We ran HSE06 on N on C's site next to Si on C's site in C [Fd-3m] (charge 0, spin 1/2, about Cs symmetry, nucleus: C with 4 C at 1.48 to 1.55 Å, 1.48 Å from the atom with the most spin, mean of 2 alike) and found that its ¹³C isotropic hyperfine parameter a_iso is -26.4 MHz, its ¹³C anisotropic hyperfine parameter b (A∥ = a + 2b) is 1.01 MHz, its site spin magnetisation (Voronoi-cell integration) is -0.003 electrons, its l = 0 projected spin population in the atom's PAW sphere is -0.004 electrons and its site-projected net spin of p character (PAW sphere) is -0.017 electrons.
We ran HSE06 on Mo on Si's site in 4H-SiC [P63mc] (4H polytype, charge +1, spin 1/2, on the quasi-cubic site of Si, about Cs symmetry, nucleus: C with 4 Si at 1.87 to 1.89 Å, 4.37 Å from the atom with the most spin, mean of 2 alike) and found that its ¹³C isotropic hyperfine parameter a_iso is 2.23 MHz, its ¹³C anisotropic hyperfine parameter b (A∥ = a + 2b) is 0.38 MHz, its site spin magnetisation (Voronoi-cell integration) is 0.002 electrons and its site-projected net spin of p character (PAW sphere) is 0.001 electrons.